{"formula": "a shorted capacitor of monoclinic (P21/c) Hf0.5Zr0.5O2 (001) between Ir(110) electrodes", "case": "8 cation planes thick, ordered alloy, clamped to the polar phase's lattice, twofold axis a along the polar phase's long axis, fcc Ir strained to fit the film, abrupt single-domain model, at the narrower of its two interfaces", "xc": "r2SCAN+rVV10", "remark": "not checked against measurements", "interfacial Zr–Ir contact density (Zr in the film, Ir in the electrode) [per nm²]": 7.6, "shortest contact distance between film Zr and electrode Ir atoms [Å]": 3.04, "average Zr(film)–Ir(electrode) bond length [Å]": 3.25}